Computed values

According to RPBE//rev-vdW-DF2, the reaction Al(C2H5)(dmap)* → Al(dmap)* + C2H5* on Al-terminated NiAl(100) (dmap: 1-dimethylamino-2-propoxide) (remark: the barrier may be far too high, as the path may not begin at the reactant's lowest pose; no saddle, as the path falls straight to the products) has a barrier along the proposed path, relative to the adsorbed reactant of 0.28 eV.
At the RPBE level, VN (vanadium(III) nitride) (Fm3̄m) (stretched along [111], otherwise unconstrained) (remark: in r2SCAN the structure is unstable, or nearly so, even before it's strained) shows a true tensile stress at 1% strain of 3.36 GPa, a true tensile stress at 2.5% strain of 8.10 GPa, a true tensile stress at 5% strain of 15.3 GPa, a true tensile stress at 7.5% strain of 21.2 GPa, a true tensile stress at 10% strain of 26.0 GPa and a true tensile stress at 12.5% strain of 31.3 GPa.
According to r²SCAN, platinum incorporated on the tin sublattice in tetragonal rutile tin(IV) oxide (most stable geometry for each charge state) (remark: the supercell may bias an open shell's anisotropy; not checked against measurements) has a linear strain dependence of the formation energy under in-plane biaxial tension on (001), defect charge +1, Fermi level pinned at the valence band edge of 101 meV/% and a formation energy strain slope, uniaxial tension ∥ [100], q = +1, E_F − E_VBM = 0 of 20 meV/%.
At the optB86b-vdW on r2SCAN geometries level, gold diffusion by exchange with a vacancy in V₂N (divanadium nitride) (P3̄1m) (substitutional on the V site, paired with a V vacancy, chemical potentials limited by the elemental phases or spontaneous vacancy formation, competing compounds neglected) (remark: the same calculation in r2SCAN missed its lab check; diffusion in real samples may be far faster) shows a diffusion activation energy at the equilibrium vacancy concentration under V-rich conditions of 4.99 eV and a diffusion activation energy at the equilibrium vacancy concentration under N-rich conditions of 3.34 eV.
At the LAK on r2SCAN geometries level, a Zn atom (bonded to 4 O; 3.77 Å from the defect) at interstitial H (charge -1; as H on metal; nearest metals Zn at 1.6 Å, Ga at 1.7 Å, Ga at 3.5 Å, In at 3.5 Å and In at 3.6 Å) in amorphous multicomponent oxide with In, Ga and Zn cations in a mole ratio of 1:1:2 (remark: such values missed their lab check; a learned potential made the glass; usually not the lowest form at this charge) shows a C_Q (e²qQ/h) of ⁶⁷Zn of 30.6 MHz.
At the r²SCAN level, Ti on Ga's site in beta-Ga2O3 (C2/m) (on the Ga site with 6 O neighbours at a mean 2.00 Å, net spin 0 μB at charge +1 and 1 μB at charge 0) (remark: from an extrapolated curve; such barriers missed their lab check, and real ones can be far lower) shows a classical electron capture barrier at charge +1 from the configuration coordinate diagram of 0.18 eV and an activation barrier for capture of an electron at charge +1, Marcus model of 0.19 eV.
According to r2SCAN with HSE06 band edges, platinum incorporated on the titanium sublattice in tetragonal lead(II) titanate has an E_ZPL (hole capture, initial charge -2) of 1.62 eV, a Franck–Condon shift for hole capture at charge -2 of 1.00 eV, an average phonon energy for hole capture in charge state -2 of 47 meV, a lower bound to the Huang-Rhys S factor for hole capture at a centre in charge state -2 of 21.0, a classical activation energy for non-radiative capture of a hole by the defect with charge -2 of 0.10 eV and an emission linewidth at room temperature for hole capture by the -2 charge state of 0.60 eV.
At the DD-RSH-CAM + a hydrogenic model with r2SCAN's band mass level, Mg on Ga's site in luzonite Ga3AlAs4 (P-43m) (an ordered alloy) (remark: this method missed its lab check) shows an E(-1/0) - E_VBM of 0.04 eV and an E_CBM - E(-1/0) of 1.85 eV.
According to optB88-vdW//rev-vdW-DF2, the reaction ZrCpCl3* + SiCl3* → ZrCpCl2* + SiCl4* on Si-terminated ZrSi2(021) (axes c < a < b) (remark: the same calculation in rev-vdW-DF2 missed its lab check; only an estimate, as no saddle converged; further bonds break past the saddle) has a ΔE‡ from the separately adsorbed reactants of 0.73 eV.
At the HSE06 at r2SCAN's lattice level, tungsten incorporated on the hafnium sublattice adjacent to hydrogen in an interstitial position in ordered Hf₀.₅Zr₀.₅O₂ (Pc) (polar orthorhombic phase, Hf and Zr in alternate (001) planes, charge -2, C1 symmetry, local vibrational mode: the 3rd highest of 3) (remark: may lie within the host's longitudinal optical band) shows a harmonic vibrational wavenumber of 811 cm⁻¹.
According to HSE06 on r2SCAN geometries, an O atom (bonded to 2 In and 1 Zn; 3.60 Å from the defect) at an O vacancy (charge 0; the missing O was bonded to 4 In; nearest metals In at 2.0 Å, In at 2.1 Å, In at 2.5 Å, In at 2.7 Å and Ga at 3.4 Å) in amorphous multicomponent oxide with In, Ga and Zn cations in a mole ratio of 4:1:1 (remark: such values missed their lab check; a learned potential made the glass) has a ¹⁷O C_Q of 4.18 MHz.
At the HSE06 + one-dimensional multiphonon theory level, aluminum incorporated on the hafnium sublattice adjacent to an oxygen vacancy defect in m-hafnium(IV) oxide (O site, CN = 4 (Hf), d_avg = 2.20 Å, M = 1 μB (q = 0), 0 μB (q = -1), metastable at q = 0) (remark: such values missed their lab check badly, and real capture can be far faster) shows an electron trapping cross-section at room temperature, direct multiphonon mechanism, trap charge 0 before capture of 1.6e-16 cm², an electron trapping cross-section at 150 K, direct multiphonon mechanism, trap charge 0 before capture of 1.2e-16 cm², an electron trapping cross-section at 450 K, direct multiphonon mechanism, trap charge 0 before capture of 2.1e-16 cm², a nonradiative electron capture coefficient at room temperature, direct multiphonon emission, for a center initially in charge state 0 of 1.5e-09 cm³/s and an activation energy of the electron capture cross-section near 300 K, charge state 0 of 0.02 eV.
According to HSE, P on Si's site next to a vacancy of Zr in ZrSiO4 (I41/amd) (charge 0, spin 1/2, about C1 symmetry, nucleus: O with 1 Si at 1.61 Å and 2 Zr at 2.15 to 2.28 Å, 2.75 Å from the atom with the most spin) (remark: this charge is never the stable one) has an isotropic ¹⁷O HFCC of -1.35 MHz, an anisotropic ¹⁷O hyperfine coupling constant b (A∥ = a + 2b) of -4.11 MHz, a C_Q(¹⁷O) of -2.77 MHz, an asymmetry parameter of the electric-field-gradient (EFG) tensor of 0.84, a spin density integrated over the atom's Voronoi cell of 0.021 electrons and an atomic p spin population ρ_p (PAW sphere) of 0.019 electrons.
According to HSE06 on r2SCAN geometries, interstitial Pd at the perfect screw dislocation in Ge (Fd-3m) (Burgers vector 1/2⟨110⟩, line along ⟨110⟩, core structure: glide set, reconstructed with a double period, one defect per 16.1 Å of line) (remark: not checked against measurements; an electronic state is unsure) has a thermodynamically stable defect charge state at the core, E_F at 48% of the band gap above the VBM of 0.00 e and a most stable charge state in the bulk with the Fermi level 48% of the way up the gap of 0.00 e.
At the rev-vdW-DF2 level, an ordered monolayer of the phosphonic acid C11H23O3P (R-PO(OH)2 → RPO3H* + H*, R = undec-10-enyl, H* on a surface anion) on pristine AlN(101̄0) (remark: this kind of calculation missed its lab check; at one density or more, protons moved, so the layer isn't quite the equation's product; at one density or more, the molecules pull a cation off the surface, and may etch it) shows a most stable coverage by energy per molecule (among 2.59, 3.24 and 4.32) of 3.24 molecules/nm².
At the HSE level, arsenic on a lattice site adjacent to platinum on a lattice site in Si (elemental silicon) (net spin moment: 0 μB for charge +1, 1 μB for charge 0) (remark: from an extrapolated curve; such barriers missed their lab check, and real ones can be far lower) shows a classical electron capture barrier at charge +1 from the configuration coordinate diagram of 0.39 eV and a classical thermal barrier for hole capture from the 1D configuration-coordinate model, starting charge state 0 of 0.45 eV.